| formula | space group | system | method | remark | result |
|---|---|---|---|---|---|
| Ba$_{2}$Bi$_{2}$O$_{5}$ | P2$_{1}$/c | - | DFT (PBE) | - | calculated electronic band gap 2.13 eV |
| CuTe2Cl | - | sheet, +3.6% biaxial strain in its plane | r2SCAN meta-GGA | - | electron affinity χ 4.18 eV |
| AlFeLa$_{2}$O$_{6}$ | Fm$\bar{3}$m | - | PET-OMat-S (machine-learned potential) | not the ground state | longitudinal wave speed c$_{L}$ in a polycrystal 6.788 km/s; transverse wave speed c$_{T}$ in a polycrystalline solid 4.036 km/s; Debye temperature from elastic constants 594.2 K |
| Sn$_{4}$Te$_{5}$Zn | I4/mmm | - | DFT (PBEsol) | - | density of states within about 0.2 eV of the Fermi energy 0.175 states/eV per atom |